Calculated properties

PbSn2HgTe4 (space group P2/m)
functional: hybrid DFT (HSE06)
volume: 31.6 Å³/atom

LaTeO (space group I4/mmm)
functional: PBEsol0
computed band gap: 1.87 eV

CaMgRh2N2 (space group P4/mmm)
functional: hybrid DFT (HSE06)
density of states within about 0.4 eV of the Fermi level: 0.366 states/eV per atom
highest zone-centre vibration of the computed cell: 845.0 cm⁻¹

WAlO4 (space group Cmmm), +2% biaxial strain in the (001) plane
functional: hybrid DFT (HSE06)
remark: without LO-TO splitting
top optical phonon: 857 cm-1